DFT results

With RPBE-D3//r2SCAN+rVV10, we obtain for clean GaN(10-10) with adsorbed H2 (coverage 1.01 per nm², reacted: split into H (on N) and H (on Ga), 1 H-H bond opened) (remark: not checked against measurements; other products may be lower) an adsorption energy of the reacted state relative to the gas-phase molecule (negative if exothermic) of -1.30 eV.
With ωB97M-V//r2SCAN+rVV10, we obtain for CoCp(CO)2 adsorbed on Ge(100)-(2×1), with one OH and one H on each dimer, and every OH on the same side of the row (coverage 0.78 per nm², reacted: CoC7H6O3 (with OH from the surface, on Ge)) (remark: not checked against measurements; other products may be lower) an adsorption energy of the reacted state relative to the gas-phase molecule (negative if exothermic) of -0.92 eV.